DFT results

tetragonal Au₂Rh₄Sc₂B (I4/mmm, tetragonal) / HSE06 hybrid DFT / calculated band gap: 0.00 eV
CaAg2GeS4 (I-42m) / MN12-SX / calculated band gap: 1.12 eV
cubic PdCs₂H₆ (Fm-3m, cubic) / HSE06 hybrid DFT / calculated band gap: 4.42 eV
orthorhombic Cd₄OS₃ (Pmn2₁, orthorhombic), uniaxial strain ε = -3% along [100] / LC-ωPBE / calculated band gap: 6.63 eV
coesite (SiO₂), +1.6% (010) biaxial strain / DSH / calculated band gap: 10.02 eV [experiment: unstrained SiO2 (phase not stated): band gap = 9.0 eV (indirect)]
hexagonal Ir₆NbTa (P-6m2, hexagonal) / PBEsol+DMFT / calculated band gap: 0.00 eV
orthorhombic Ag₃Ni₃Ru₂ (Pmm2, orthorhombic) / PBEsol+DMFT / calculated band gap: 0.00 eV
tetragonal In₅NiMn₄ (P4/mmm, tetragonal) / WC / calculated band gap: 0.00 eV
MgTi3Ir2NiIn2 (Amm2) / rVV10 / calculated band gap: 0.00 eV
orthorhombic TiMg₂O₄ (Imma, orthorhombic) / HSE06 hybrid DFT / calculated band gap: 5.19 eV
monoclinic PbSr₂B₃P₃O₁₅ (C2, monoclinic), uniaxial strain ε = +3% along [100] / r2SCAN meta-GGA / calculated band gap: 5.44 eV
rhombohedral TaBi₂NaO₆ (R3, rhombohedral), ordering with R3 symmetry, 46% of pairs unlike / r²SCAN-L / calculated band gap: 2.84 eV